First-principles data

We ran r2SCAN meta-GGA on V7S8 (P3121) and found that its compression modulus is 92 GPa.
We ran r2SCAN meta-GGA on CsRa2Nb3O10 (P4/mmm) and found that its compression modulus is 91 GPa.
When AuPS (Pnma) is calculated with r2SCAN meta-GGA, the compression modulus is 34 GPa.
When LiF2 (Pnnm) is calculated with r2SCAN+rVV10, the compression modulus is 57 GPa.
We ran r2SCAN+U+rVV10 on Mn13Ge2I24 (P-3) and found that its compression modulus is 19 GPa.
We ran r2SCAN meta-GGA on NiW4S8 (R3m) and found that its compression modulus is 91 GPa.
We ran r2SCAN+rVV10 on YAl3Te6 (P-31c) and found that its compression modulus is 12 GPa.
We ran r2SCAN+rVV10 on ordered HgTe0.5S0.5 (I-42d) and found that its compression modulus is 51 GPa.
When InIrTeS3 (P3m1) is calculated with r2SCAN+rVV10, the compression modulus is 53 GPa.
We ran r2SCAN meta-GGA on ZnAlON (R32) and found that its compression modulus is 142 GPa.
When MnFeVSb2(PO4)6 (P1) is calculated with r2SCAN+U, the compression modulus is 58 GPa.
We ran r2SCAN meta-GGA on Bi12TiO20 (I23) and found that its compression modulus is 61 GPa.
We ran r2SCAN meta-GGA on RhCdIn (Fddd) and found that its compression modulus is 96 GPa.
When vanadium(II) phosphate (R-3m) is calculated with r2SCAN+U, the compression modulus is 159 GPa.
We ran r2SCAN+rVV10 on CaPbS2 (R-3m) and found that its compression modulus is 62 GPa.
We ran r2SCAN meta-GGA on Ir2Cu3 (P4/nmm) and found that its compression modulus is 222 GPa.
When Pd5Tl3 (Cmcm) is calculated with r2SCAN meta-GGA, the compression modulus is 117 GPa.
We ran r2SCAN+rVV10 on thorium oxydifluoride (P-3c1) and found that its compression modulus is 180 GPa.
We ran r2SCAN meta-GGA on Zr3Ni5Pd4 (C2/m) and found that its compression modulus is 186 GPa.
When ScPt2In (P6_3/mmc) is calculated with r2SCAN meta-GGA, the compression modulus is 151 GPa.
We ran r2SCAN meta-GGA on KTaW6Si6N18 (C2/m) and found that its compression modulus is 137 GPa.
We ran r2SCAN meta-GGA on Pt27Cu5 (P4/mmm) and found that its compression modulus is 258 GPa.
When Ba3HfTi2O9 (P-3m1) is calculated with r2SCAN meta-GGA, the compression modulus is 177 GPa.
When Ca2LaCd2Ge2O8(AsO4) (I4_1/acd) is calculated with r2SCAN meta-GGA, the compression modulus is 121 GPa.
When Rb2Zn2ThSeS4 (C2/c) is calculated with r2SCAN meta-GGA, the compression modulus is 27 GPa.
When chalcopyrite BeCN2 (I-42d) is calculated with r2SCAN meta-GGA, the compression modulus is 331 GPa.
When hydronium nitrate (R3) is calculated with r2SCAN+rVV10, the compression modulus is 18 GPa.
We ran r2SCAN meta-GGA on Sc3VO (P4/mmm) and found that its compression modulus is 97 GPa.
We ran r2SCAN meta-GGA on ZrW4Cu (P4/nmm) and found that its compression modulus is 233 GPa.
We ran r2SCAN meta-GGA on beta-barium aluminum pentafluoride and found that its compression modulus is 52 GPa.
We ran r2SCAN+rVV10 on Ag2HgGeTe4 (P-42m) and found that its compression modulus is 46 GPa.
We ran r2SCAN meta-GGA on La6Nd4Ir23 (C2/m) and found that its compression modulus is 192 GPa.